When Cs2SeBr6 (Fm-3m) (-2.4% uniaxial strain along [111]) is calculated with MACE-MPA-0+D3(BJ) (machine-learned potential), the elastic strain energy is 1.333 meV/atom and the uniaxial stress (tension positive) is -0.518 GPa.

We ran HSE06@PBE on GeO6Si2 (C222) (-1% equibiaxial strain in (100)) and found that its computed lowest direct band-gap energy E_dir is 6.485 eV.

When Si2Ti (Fm-3m) is calculated with vdW-DF-cx, the net magnetic moment μ is 0.12 μB/atom.

When HfN3Zr2 (I4/mmm) is calculated with PET-OMat-S (machine-learned potential), the volume is 12.0 Å³ per atom.

We ran AM05 on ordered Sn0.5Si0.25Ge0.25O2 (Pmmm) ((001) plane strained biaxially by +1%, remaining dimensions unchanged) and found that its elastic strain energy is 3.852 meV/atom and its mean in-plane stress σ∥ (positive = tensile) is 5.542 GPa.

We ran DFT (PBE) on AlB2-type B2Zr ([11-20] axis strained uniaxially by +1.2%) and found that its near-Fermi-level density of states (DOS, window half-width ≈ 0.2 eV) is 0.108 states/eV per atom, its elastic strain energy is 2.288 meV/atom and its uniaxial stress (tension positive) is 6.056 GPa.

When rocksalt AgF (Fm-3m) ([001] axis strained uniaxially by -1.2%) is calculated with revPBE (remark: doubtful), the near-Fermi-level density of states (DOS, window half-width ≈ 0.2 eV) is 0.162 states/eV per atom.

When BaO6PbTi2 (P4/mmm) is calculated with RPBE (remark: doubtful), the average electron effective mass is 0.67 m0.

We ran DFT (PBEsol) on chalcopyrite CuInSe2 (I-42d) (-0.75% equibiaxial strain in (001)) and found that its lowest optical phonon frequency at Γ (imaginary shown as negative) is 56.09 cm-1.

We ran DFT (PBE) on a 2D sheet of AlCl3 and found that its CBM depth below vacuum is 2.43 eV.

We ran MACE-MPA-0 (machine-learned potential) on CoGeNiSi (Pm) and found that its lowest optical phonon frequency at Γ (imaginary shown as negative) is 121.9 cm-1.

When Br3K2 (R-3c) is calculated with DFT (PBEsol), the E_f is -1.31 eV atom⁻¹.

We ran HSE06 hybrid DFT on La2O6PbSn (R-3) and found that its computed lowest direct band-gap energy E_dir is 4.022 eV.

We ran MACE-MPA-0 (machine-learned potential) on Al2AuCoTl2 (R-3m) (remark: without LO-TO splitting) and found that its maximum zone-center phonon frequency (no LO-TO splitting) is 333 cm-1.

We ran MACE-MPA-0 (machine-learned potential) on Co3Fe3Ga2Ni2 (P4mm) and found that its second-order elastic constant C44 is 120.5 GPa.

We ran PBEsol+U on ordered Hf0.25Zr0.5Ti0.25Se2 (I-42m) and found that its lowest optical phonon frequency at Γ (imaginary shown as negative) is -31.01 cm-1.

We ran DFT (PBE) on ordered In0.5Al0.5P (P-4m2) and found that its isotropic shear modulus μ (Hill approximation) is 38.11 GPa, its Young's modulus (Voigt–Reuss–Hill average) is 96.92 GPa, its second-order elastic constant C11 is 130.2 GPa, its second-order elastic constant C12 is 29.72 GPa and its second-order elastic constant C13 is 53.39 GPa.

We ran DFT-LDA on HfO6SiSr2 (Fm-3m) (remark: doubtful: it includes the strain energy of another functional's geometry) and found that its E_f is -3.59 eV atom⁻¹.

We ran PBE+D3(BJ) on Pt2Se6V (C2/m) and found that its shortest Pt–X distance (X in the first shell) is 2.510 angstrom and its longest Pt bond length in the first coordination shell is 2.551 angstrom.

When CsCl-type AlRu is calculated with r2SCAN meta-GGA, the near-Fermi-level density of states (DOS, window half-width ≈ 0.2 eV) is 0.749 states/eV per atom and the average Fermi velocity is 5.861 10⁵ m/s.

We ran PBE+rVV10L on CrMo3N4 (P-3m1) ([1-100] axis strained uniaxially by +0.8%) and found that its near-Fermi-level density of states (DOS, window half-width ≈ 0.2 eV) is 0.571 states/eV per atom.

We ran GFN1-xTB (tight binding) on Ge3Si (P3m1) (-1.2% biaxial strain in the (0001) plane) and found that its elastic strain energy is 3.439 meV/atom and its mean in-plane stress σ∥ (positive = tensile) is -1.980 GPa.

We ran WC on C2Na2Pd (P-3m1) ((0001) plane strained biaxially by +2.4%, remaining dimensions unchanged) (remark: doubtful) and found that its hole effective mass mh* harmonically averaged over directions is 0.748 m0.

When Hg3S2Se (P3m1) (3 GPa) is calculated with DFT (PBEsol), the volume is 25.4 Å³ per atom.